Simulation summary

formula & method & remark & result \\
\hline
a-In0.54Sn0.24Zn0.14Si0.08O1.59 & r²SCAN with HSE06's shift & a learned potential made the glass & index of refraction at 633 nm 2.049 \\
amorphous Hf52La30Si18 oxide & r²SCAN with HSE06's shift & a learned potential made the glass & theoretical Tauc-plot optical bandgap 5.64 eV; index of refraction at 633 nm 1.964 \\
amorphous Sn73Ga16Zn11 oxide & r²SCAN with HSE06's shift & a learned potential made the glass & theoretical Tauc-plot optical bandgap 2.21 eV; index of refraction at 633 nm 2.060 \\
amorphous As29Te40Se31 & r²SCAN+rVV10 & a learned potential made the glass & mass density 5.060 g/cm3; Young's modulus E 16.3 GPa; mean nearest-neighbour bond distance 2.576 Å; energy of formation 0.0515 eV atom⁻¹ \\
a-Sc0.5Ta0.5O2 & r²SCAN+rVV10 & a learned potential made the glass & mass density 6.590 g/cm3; Young's modulus E 125 GPa; average cation coordination number 6.09; mean nearest-neighbour bond distance 2.054 Å; energy of formation -3.39 eV atom⁻¹ \\
a-Sb0.44S0.56 & r²SCAN with HSE06's shift & a learned potential made the glass; this method failed a lab check: Tauc gap, between like materials & theoretical Tauc-plot optical bandgap 1.56 eV \\
a-Ta0.76Sc0.24O2.26 & r²SCAN & a learned potential made the glass & static relative permittivity 21.5 \\
amorphous Ti50Al30Hf20 oxide & r²SCAN & a learned potential made the glass & static relative permittivity 19.7 \\
a-Ge0.18As0.31Te0.418Se0.092 & r²SCAN+D3 & a learned potential made the glass & ΔEf 0.0490 eV atom⁻¹ \\
a-As0.34Se0.23S0.43 & r²SCAN & a learned potential made the glass & static relative permittivity 8.84 \\
a-In0.54Ga0.3Al0.16O1.5 & r²SCAN with HSE06's shift & a learned potential made the glass & index of refraction at 633 nm 2.004 \\
amorphous La61Hf39 oxide & r²SCAN+rVV10 & a learned potential made the glass & mass density 7.340 g/cm3; Young's modulus E 100 GPa; average cation coordination number 6.49; mean nearest-neighbour bond distance 2.341 Å; energy of formation -3.75 eV atom⁻¹ \\
Fe0.63Ni0.05Ta0.05B0.27 metallic glass & r²SCAN & a learned potential made the glass & mass density 8.090 g/cm3; average coordination number 12.1; mean nearest-neighbour bond distance 2.451 Å; energy of formation -0.0299 eV atom⁻¹ \\
a-Ge0.08Te0.2Se0.72 & r²SCAN+rVV10 & a learned potential made the glass & mass density 4.620 g/cm3; Young's modulus E 14.5 GPa; average coordination number 2.24; mean nearest-neighbour bond distance 2.471 Å; energy of formation 0.0277 eV atom⁻¹ \\
a-ZrHfAlMgOxNy (Zr:Hf:Al:Mg = 31:28:25:16, O:N = 72:28) & r²SCAN with HSE06's shift & a learned potential made the glass & theoretical Tauc-plot optical bandgap 3.65 eV; index of refraction at 633 nm 2.200 \\
a-As0.45Te0.35Se0.15S0.05 & r²SCAN with HSE06's shift & a learned potential made the glass; this method failed a lab check: Tauc gap, between like materials & theoretical Tauc-plot optical bandgap 0.882 eV \\